DFT-r2SCAN predicts that H at the Σ9 (221)[1-10] symmetric tilt grain boundary in bcc W (most stable site, one solute atom per 0.90 nm²) has a shortest H-W distance from the solute of 1.97 Å, a Bader charge of the H solute of -0.48 e and a Voronoi volume of the H solute of 11.0 Å³.